First-principles data

Formula & Symmetry & System & Method & Result \\
\hline
Ca2Zn6Si3 & P31m, no. 157 & neutral calcium-on-zinc antisite defect (7-fold site), 33-atom supercell, referenced to the pure elements & PET-OMAD-S (machine-learned potential) & energy of formation 0.87 eV \\
Hf4ZrC2N3 (100) surface & C2/m, no. 12 & 9.3 Å slab & r²SCAN & surface energy per unit area 2.92 J/m2 \\
Ni4Zn & I4/m & (110) surface, 3.9 Å film & vdW-DF2 & net magnetization 0.41 μB per atom \\
ScZrIn & - & (100) film, roughly 8 Å in thickness, outermost In sites occupied by Ga & GGA-PBEsol & avg. NN distance r_NN 2.943 angstrom; out-of-plane distance between the outermost atoms 6.683 angstrom; substituent–host NN distance in the slab 2.861 angstrom \\